* Ge2AsP, two-dimensional structure: PBE (remark: doubtful) ionization energy 5.4 eV
* GeSiO4 (space group Imm2): PBE V/N 19 Å³/atom
* Ga5AlN6 (space group Cm), at a pressure of 2.5 GPa: PBE first-shell Ga bond distance (max.) 1.980 Å, volume change -1.377 %
* Ni2GeSi (space group Pmc2_1), [100] axis strained by +3%, remaining dimensions unchanged: PBEsol density of electronic states g(E) within roughly 0.2 eV on either side of the Fermi level 0.274 states/eV per atom, strain-induced change in total energy 7.484 meV per atom, longitudinal stress in uniaxial tension (+) or compression (−) 6.288 GPa
* Fe2WMoO8 (space group P2), (010) plane strained biaxially by -0.8%: PBE magnetization M 0.7 Bohr magnetons per atom
* Li3Ga (space group Fm-3m), on the lattice of Li3Ag: PBE+D3 lowest zone-centre optic mode frequency (negative when imaginary) 203.8 1/cm
* SnSiC2 (space group P-4m2), (100) plane strained biaxially by -0.5%: PBEsol calculated direct gap E_g,dir 1.988 eV
* MgZnAl4O8 (space group F-43m), at a pressure of 5 GPa: PBE unit-cell edge length a 8.102 Å, theoretical density 4.066 g/cm³, mean nearest-neighbor separation 1.924 Å, smallest first-neighbour distance of aluminum 1.917 Å, first-shell Al bond distance (max.) 1.924 Å, volume change -2.525 %
* ZrHfO4 (space group P-4m2), (001) plane strained biaxially by +2%: rev-vdW-DF2 lowest zone-centre optic mode frequency (negative when imaginary) -30.73 1/cm
* Ta2WRu (space group P4/mmm), +1.5% uniaxial strain along [110]: PBEsol unit-cell edge length a 3.187 Å, c-axis lattice parameter 6.338 Å, theoretical density 16.69 g/cm³, mean nearest-neighbor separation 2.733 Å, smallest first-neighbour distance of tantalum 2.732 Å, first-shell Ta bond distance (max.) 2.778 Å
* t-zirconium(IV) oxide, biaxially strained by +2% in the (001) plane, cell otherwise fixed: PBE strain-induced change in total energy 14.49 meV per atom, mean in-plane stress σ_∥ (positive = tensile) 10.07 GPa
* W2MoO9 (space group Cmmm), -0.75% [010] uniaxial strain: vdW-DF2 (remark: doubtful: the gap is so narrow that the bands may be inverted) CBM effective mass 0.23 m0